At the GGA-PBE level, MgZn₅Se₆ in Cm shows a formation energy of -0.79 eV/atom.
According to PET-MAD-S 1.6 (machine-learned potential), ZrTaSiGe in Pmm2 has a formation energy of -0.36 eV/atom.
At the GGA-PBEsol level, θ-Ni₂Si in P6₃/mmc shows a formation energy of -0.56 eV/atom. In experiments on Ni2Si (anti-PbCl2 type, low-temperature form, Pnma), the formation enthalpy is -132 kJ/mol (298 K).
According to GGA-PBE, Ba₂TiPbO₆ in P4/mmm has a formation energy of -2.35 eV/atom.